Task: estimate the PBEsol result for zinc-blende beryllium selenide (uniaxial strain ε = +2.4% along [110]).
Answer: polycrystalline P-wave velocity 5.848 km s⁻¹, polycrystalline transverse sound velocity 3.513 km s⁻¹ and θ_D from elastic constants 449.1 K

Task: estimate the optB88-vdW result for V2CN (P-6m2).
Answer: B_0 257 GPa

Q: What does r2SCAN give for B3N2P (Imm2)?
A: The conduction-band effective mass is 0.33 m₀.

Task: estimate the PBEsol result for zinc-blende boron monophosphide (-3% (111) biaxial strain).
Answer: harmonic average of the effective mass of holes over crystal directions 0.283 m₀, E_strain 32.74 meV per atom and mean in-plane stress σ_∥ (positive = tensile) -15.43 GPa

Q: What does LDA give for calcium carbide (CaC6) (Pm-3m)?
A: The calculated energy gap is 0.00 eV.
Experimentally, CaC6 (R-3m) has a band gap of 0 eV (a metal, no gap).

Task: estimate the PBEsol result for intermetallic Hf2CuAl (P4/mmm).
Answer: ΔE_f -0.25 eV atom⁻¹

Q: What does optB88-vdW give for ordered Ge0.5Si0.5C (R3m) (+1% (0001) biaxial strain)?
A: The E_strain is 3.344 meV per atom and the mean in-plane stress σ_∥ (positive = tensile) is 4.428 GPa.

Q: What does PBEsol give for MgCd2Se3 (P3m1) (remark: without LO-TO splitting)?
A: The top zone-centre optical mode is 288 cm⁻¹.

Task: estimate the WC result for SrK2C2O6 (R-3m).
Answer: harmonic average of the effective mass of holes over crystal directions 2.551 m₀

Q: What does EAM (force field) give for intermetallic Ta3Mo (P4/mmm)?
A: The stiffness matrix element C44 is 93.41 GPa, the Voigt-Reuss-Hill Poisson ratio ν_VRH is 0.335, the polycrystalline P-wave velocity is 4.463 km s⁻¹, the polycrystalline transverse sound velocity is 2.225 km s⁻¹ and the θ_D from elastic constants is 287.4 K.

Q: What does r2SCAN give for B3 zinc monoxide (uniaxial strain ε = +1.2% along [110])?
A: The calculated E_g^dir is 1.102 eV.
When unstrained ZnO (zinc blende, F-43m) is measured, the band gap is 3.27 eV.

Task: estimate the r2SCAN result for barium fluorogermanate (R-3m).
Answer: unit-cell parameter a 7.329 Å, c lattice constant 7.106 Å, ρ_calc 4.883 g cm⁻³ and mean nearest-neighbour distance 1.930 Å
When it is measured, a = 7.3, c = 7.11 Å (BaSiF6 type) and the density is 4.56 g/cm³.